Computed values

| Crystal | Space group | Case | Method | Result |
|---|---|---|---|---|
| molybdenum(IV) telluride | - | two-dimensional (2D) nanosheet, +2.4% biaxial strain in its plane | rSCAN | lowest zone-centre optic mode frequency (negative when imaginary) 115.5 cm-1 |
| sodium tetrahydroaluminate | P4₂/nmc | - | PBEsol | lowest zone-centre optic mode frequency (negative when imaginary) -369.5 cm-1 |
| Sn₂STe | - | two-dimensional (2D) nanosheet, +2% biaxial strain in its plane | PET-OMat-S (machine-learned potential) | lowest zone-centre optic mode frequency (negative when imaginary) -109.4 cm-1 |
| K2NiF4-type calcium orthosilicate | - | - | PBE | lowest zone-centre optic mode frequency (negative when imaginary) 186.6 cm-1; average electronic part of the relative permittivity 3.751 |
| platinum disulphide | P3̄m1 | +3% uniaxial strain along [1-100], other dimensions held | GFN1-xTB (tight binding) | lowest zone-centre optic mode frequency (negative when imaginary) -313.5 cm-1 |
| titanium monoarsenide | Fm3̄m | -4.5% biaxial strain in the (001) plane | optB88-vdW | lowest zone-centre optic mode frequency (negative when imaginary) 219.4 cm-1 |
| SnSi₇ | P4̄3m | - | r2SCAN | lowest zone-centre optic mode frequency (negative when imaginary) 106.1 cm-1 |
| Sn₃S₄Se₂ | P3̄m1 | - | PBE+D3(BJ) | lowest zone-centre optic mode frequency (negative when imaginary) 23.05 cm-1 |